Computed values

With harmonic transition-state theory on RPBE//rev-vdW-DF2, we obtain for the reaction Ru(Me-amd)2(CO)2* → Ru(Me-amd)(CO)2* + Me-amd* on Ru(10-15) precovered with 5.9 O per nm² (1.69 nm² cell, Me-amd: N,N'-dimethylacetamidinate) (remark: the layer rearranges into a higher form than its reference, and a lower one may exist; the search may have missed a lower arrangement of the layer; may be too fast, as any rise to the separated fragments isn't counted; the reactant is unbound in this method, so this means little) a log10 kf(200 °C) in s⁻¹ of 12.4, a log10 kf(300 °C) in s⁻¹ of 12.5 and a log10 kf(400 °C) in s⁻¹ of 12.5.

With harmonic transition-state theory on rev-vdW-DF2, we obtain for bond scission in adsorbed CH3N(CH3)CH2C(CH2)O yielding CH3N(CH3)CHC(CH2)O* + H* on the Ni/Si termination of NiSi(010) (Miller indices for b < a < c) (remark: this method missed its lab check on barriers) a log10 kf(200 °C) in s⁻¹ of 9.0, a log10 kf(300 °C) in s⁻¹ of 10.0, a log10 kf(400 °C) in s⁻¹ of 10.7 and a log10(k_rev/s⁻¹) at 300 °C, per site at unit coverages of 3.9.

Calculations on the reaction of adsorbed MoF5 with adsorbed hydrogen to form adsorbed MoF4 and adsorbed HF on Mo/Si-terminated tetragonal MoSi2(110) with harmonic transition-state theory on rev-vdW-DF2 (remark: this method missed its lab check on barriers) yield a log10(kf/s⁻¹) at 200 °C, per site at unit coverages of -2.9, a log10(kf/s⁻¹) at 300 °C, per site at unit coverages of -0.2, a log10(kf/s⁻¹) at 400 °C, per site at unit coverages of 1.7 and a log10(k_rev/s⁻¹) at 300 °C, per site at unit coverages of 2.2.

With harmonic transition-state theory on rev-vdW-DF2, we obtain for Ir(100): cyclo[CH2CH2CH2CH2CH2CH2]* → cyclo[CH2CH2CH2CH2CH2CH]* + H* (remark: this method missed its lab check on barriers) a log10 kf(200 °C) in s⁻¹ of 9.4, a log10 kf(300 °C) in s⁻¹ of 9.9, a log10 kf(400 °C) in s⁻¹ of 10.3, a log10(k_rev/s⁻¹) at 300 °C, per site at unit coverages of 6.5 and a reactive sticking coefficient at 300 °C (log10) of 0.0.

Calculations on the reaction RuCl2(CO)3* → RuCl2(CO)2* + CO* on Ru/Si-terminated CsCl-type RuSi(110) precovered with 10.3 H per nm² (lateral cell area: 0.97 nm²) with harmonic transition-state theory on r2SCAN+rVV10//rev-vdW-DF2 (remark: the same calculation in rev-vdW-DF2 missed its lab check on clean surfaces' barriers; may be too fast, as any rise to the separated fragments isn't counted) yield a log10 kf(200 °C) in s⁻¹ of 7.6, a log10 kf(300 °C) in s⁻¹ of 8.5, a log10 kf(400 °C) in s⁻¹ of 9.1 and a log10 of the reactive sticking coefficient at 300 °C, neglecting site blocking by the layer of 0.0.

With harmonic transition-state theory on RPBE//rev-vdW-DF2, we obtain for Rh(acac)(CO)2* → Rh(acac)(CO)* + CO* on Rh(211)/CH3 (5.6 CH3 per nm²) (1.78 nm² cell, acac: acetylacetonate) (remark: may be too fast, as any rise to the separated fragments isn't counted; the reactant is unbound in this method, so this means little) a log10 kf(200 °C) in s⁻¹ of 13.0, a log10 kf(300 °C) in s⁻¹ of 13.1 and a log10 kf(400 °C) in s⁻¹ of 13.1.

With harmonic transition-state theory on rev-vdW-DF2, we obtain for chlorine transfer from cyclo[CH(SiCl2)CHCHCHCH]* to the mixed Si–Ti-terminated C54-TiSi2(131) surface (axes a < b < c), giving cyclo[CH(SiCl)CHCHCHCH]* + Cl* (remark: this method missed its lab check on barriers; the saddle has no imaginary mode on a rigid slab; the barrier may be too low, as DFT didn't follow the whole path) a log10 kf(200 °C) in s⁻¹ of 11.6, a log10 kf(300 °C) in s⁻¹ of 11.8, a log10 kf(400 °C) in s⁻¹ of 12.0 and a log10(k_rev/s⁻¹) at 300 °C, per site at unit coverages of 6.9.

Calculations on the reaction MoO2(acac)2* → MoO2(acac)* + acac* on Mo(321) precovered with 16.2 B per nm² (1.67 nm² cell, acac: acetylacetonate) with harmonic transition-state theory on RPBE//rev-vdW-DF2 (remark: the barrier may be too high, as the path starts above the reactants' lowest state; may be too fast, as any rise to the separated fragments isn't counted) yield a log10 kf(200 °C) in s⁻¹ of -5.0, a log10 kf(300 °C) in s⁻¹ of -2.0, a log10 kf(400 °C) in s⁻¹ of 0.2 and a reactive sticking coefficient at 300 °C (log10) of -11.7.